| compound | space group | system | theory | remark | result |
|---|---|---|---|---|---|
| iron cobalt silicide (FeCo$_{2}$Si) | P4/mmm | same cell size and shape as FeCo$_{2}$Ga | PBEsol | - | calculated band gap 0.00 eV |
| Fr$_{2}$AsOF$_{5}$ | I4mm | at p = 3 GPa | PBEsol | - | volume 18.9 Å³ per atom |
| silver sodium chloride (AgNa$_{2}$Cl$_{3}$) | P-3m1 | - | PBEsol | - | elastic constant C13 26.33 GPa; elastic constant C33 44.49 GPa; elastic constant C44 13.33 GPa; Poisson's ratio (Hill average) 0.338; longitudinal speed of sound in a polycrystal 3.837 km/s; transverse speed of sound in a polycrystal 1.896 km/s |
| hafnium titanium nickel silicide (HfTiNi$_{2}$Si$_{2}$) | Amm2 | - | LDA | doubtful: it includes the strain energy of another functional's geometry | formation energy -0.38 eV per atom |
| CHI$_{3}$ | P6$_{3}$ | at p = 3 GPa | HSE06+D3 | - | volume 25.1 Å³ per atom |
| magnesium vanadium oxide (Mg$_{2}$VO$_{3}$) | C2/m | - | r2SCAN | - | net magnetic moment 0.00 μB per atom |
| Ti2SiCrC4 | P3m1 | - | HSE06 | - | largest spin moment on one atom 2.091 μB |
| CaHgGa$_{6}$ intermetallic | P4/mmm | at p = 5 GPa | LDA | - | calculated band gap 0.00 eV |